DFT results

a Bi$_2$SF$_4$(010) slab (No. 63) was studied in r²SCAN+rVV10 (remark: the crystal distorts in a learned potential), where its semi-local DFT ionization potential (IP) equals 7.84 eV and its semilocal EA equals 5.35 eV.
The (0001) surface of Cu19As2 (P-3) was studied in RPBE, where its H adsorption energy (RPBE) equals -0.13 eV, its *CH$_3$ adsorption energy ΔE from RPBE equals 1.25 eV and its relative adsorption energy E$_{ad}$(H) − E$_{ad}$(CH$_3$) at the RPBE level equals -1.38 eV.
Na$_7$Mg$_8$Au$_7$HfSn$_3$Sb$_2$O$_{28}$ (No. 1) was studied in r²SCAN, where its shear modulus G equals 55 GPa and its elastic modulus equals 142 GPa.
CaHgMo$_2$O$_8$ (calcium mercury molybdenum oxide) (No. 14) was studied in HSE06, where its calculated minimum direct energy gap equals 4.23 eV and its calculated band gap including spin-orbit coupling equals 4.03 eV.
Within r²SCAN+U, Cr4Sb2O9 (C2/c) is found to have a calculated density of 5.59 g/cm3 and an energy relative to competing phases of 21 meV atom⁻¹.
AlGeAsO$_6$ (No. 102) was studied in r²SCAN+rVV10, where its calculated minimum direct energy gap equals 2.73 eV.
MnTaW$_6$Se$_{16}$ (manganese tantalum tungsten selenide) (No. 38) was studied in r²SCAN+rVV10, where its heat of formation equals -0.62 eV/atom.
Within r²SCAN+U, ZnMo$_2$O$_4$ (zinc molybdenum oxide) (No. 57) is found to have a calculated density of 6.18 g/cm3.
CaCu2O4 (I41/a) was studied in r²SCAN+U, where its shear modulus G equals 59 GPa and its elastic modulus equals 153 GPa.
Within PBEsol, Ba$_4$PdPt$_3$Si$_4$ (barium palladium platinum silicide) (No. 146) is found to have a mean energy for a set of vacant lattice sites of 2.24 eV.
OsSbS (No. 61) (elements: metals) was studied in r²SCAN+rVV10, where its lowest E$_f$ (antisite pair) equals 5.50 eV.
BaTcO$_3$ (barium technetium oxide) (No. 194) was studied in r²SCAN, where its mean atomic volume equals 13.8 A^3/atom.